Ba₂AmOsO₆ in Fm3̄m, #225 | r²SCAN | mean Bader basin volume (Ba): 23.1 Å³ | mean Bader basin volume (Am): 15.9 Å³ | mean Bader basin volume (Os): 10.8 Å³ | mean Bader basin volume (O): 13.1 Å³
La₂ZnTe in Cmcm, #63 | r2SCAN+rVV10 | mean Bader basin volume (La): 26.7 Å³ | mean Bader basin volume (Zn): 30.3 Å³ | mean Bader basin volume (Te): 40.9 Å³
Ta₆Ru₅Pt in Immm, #71 | r²SCAN | mean Bader basin volume (Ta): 13.5 Å³ | mean Bader basin volume (Ru): 17.9 Å³ | mean Bader basin volume (Pt): 19.7 Å³
K₃Ag₃Ta₂Se₈ in C2/c, #15 | r2SCAN+rVV10 | mean Bader basin volume (K): 22.7 Å³ | mean Bader basin volume (Ag): 23.2 Å³ | mean Bader basin volume (Ta): 15.3 Å³ | mean Bader basin volume (Se): 37.2 Å³
Dy₄Rh₇Ge₆ in Im3̄m, #229 | r²SCAN | mean Bader basin volume (Dy): 14.8 Å³ | mean Bader basin volume (Rh): 18.3 Å³ | mean Bader basin volume (Ge): 17.1 Å³
Ba₅Ga₂Sn in I4/mcm, #140 | r²SCAN | mean Bader basin volume (Ba): 36.1 Å³ | mean Bader basin volume (Ga): 42.4 Å³ | mean Bader basin volume (Sn): 65.8 Å³
Sr2MnGaSe5 in Cmc21 | r2SCAN+rVV10 | mean Bader basin volume (Sr): 18.9 Å³ | mean Bader basin volume (Mn): 12.0 Å³ | mean Bader basin volume (Ga): 13.9 Å³ | mean Bader basin volume (Se): 32.2 Å³
LiPb₂MnO₆ in R3, #146 | r²SCAN | mean Bader basin volume (Li): 3.2 Å³ | mean Bader basin volume (Pb): 15.9 Å³ | mean Bader basin volume (Mn): 6.6 Å³ | mean Bader basin volume (O): 12.9 Å³
NiSbP in P2₁3, #198 | r²SCAN | mean Bader basin volume (Ni): 12.1 Å³ | mean Bader basin volume (Sb): 20.3 Å³ | mean Bader basin volume (P): 17.8 Å³
YPd5As in P4/mmm | r²SCAN | mean Bader basin volume (Y): 13.1 Å³ | mean Bader basin volume (Pd): 18.1 Å³ | mean Bader basin volume (As): 14.7 Å³
SrAgAl2 in Cmcm | r²SCAN | mean Bader basin volume (Sr): 21.0 Å³ | mean Bader basin volume (Ag): 31.7 Å³ | mean Bader basin volume (Al): 21.0 Å³
BiRh(SeO₃)₃ in P2₁2₁2₁, #19 | r²SCAN | mean Bader basin volume (Bi): 18.6 Å³ | mean Bader basin volume (Rh): 11.9 Å³ | mean Bader basin volume (Se): 16.2 Å³ | mean Bader basin volume (O): 14.5 Å³
Pd₈Pt₂Zn in C2/m, #12 | r²SCAN | mean Bader basin volume (Pd): 14.8 Å³ | mean Bader basin volume (Pt): 16.6 Å³ | mean Bader basin volume (Zn): 11.0 Å³
Ir₃Te₂Se₆ in R3̄, #148 | r²SCAN | mean Bader basin volume (Ir): 18.3 Å³ | mean Bader basin volume (Te): 22.5 Å³ | mean Bader basin volume (Se): 23.0 Å³
RhPdCuSb in F4̄3m, #216 | r²SCAN | mean Bader basin volume (Rh): 16.5 Å³ | mean Bader basin volume (Pd): 15.9 Å³ | mean Bader basin volume (Cu): 11.4 Å³ | mean Bader basin volume (Sb): 16.8 Å³
C₈H₈Cu₃Na₂O₁₆ in P1̄, #2 | r2SCAN+U+rVV10 | mean Bader basin volume (Na): 8.2 Å³ | mean Bader basin volume (Cu): 9.3 Å³ | mean Bader basin volume (H): 6.9 Å³ | mean Bader basin volume (C): 6.4 Å³ | mean Bader basin volume (O): 15.5 Å³
Sr₂InSe₄ in P1̄, #2 | r2SCAN+rVV10 | mean Bader basin volume (Sr): 19.7 Å³ | mean Bader basin volume (In): 19.4 Å³ | mean Bader basin volume (Se): 35.0 Å³
TiPdAl₂ in P4/mmm, #123 | r²SCAN | mean Bader basin volume (Ti): 13.1 Å³ | mean Bader basin volume (Pd): 22.0 Å³ | mean Bader basin volume (Al): 12.7 Å³
Ba₂MgIn₄Al₃ in P4̄m2, #115 | r²SCAN | mean Bader basin volume (Ba): 28.7 Å³ | mean Bader basin volume (Mg): 8.9 Å³ | mean Bader basin volume (In): 35.2 Å³ | mean Bader basin volume (Al): 21.6 Å³
C₂₀H₄₀N₄P₂ in P1̄, #2 | r2SCAN+rVV10 | mean Bader basin volume (C): 9.0 Å³ | mean Bader basin volume (H): 7.1 Å³ | mean Bader basin volume (P): 18.9 Å³ | mean Bader basin volume (N): 11.9 Å³
CaAg₂ZrF₈ in I4̄, #82 | r²SCAN | mean Bader basin volume (Ag): 20.6 Å³ | mean Bader basin volume (Ca): 11.9 Å³ | mean Bader basin volume (Zr): 9.4 Å³ | mean Bader basin volume (F): 13.2 Å³
orthorhombic tungsten monophosphide | r²SCAN | mean Bader basin volume (W): 13.7 Å³ | mean Bader basin volume (P): 15.3 Å³
LaMgNiAl in Amm2, #38 | r²SCAN | mean Bader basin volume (La): 24.6 Å³ | mean Bader basin volume (Mg): 8.1 Å³ | mean Bader basin volume (Ni): 28.0 Å³ | mean Bader basin volume (Al): 21.1 Å³
LaPdPt₄ in P6̄m2, #187 | r²SCAN | mean Bader basin volume (La): 20.1 Å³ | mean Bader basin volume (Pd): 15.8 Å³ | mean Bader basin volume (Pt): 18.9 Å³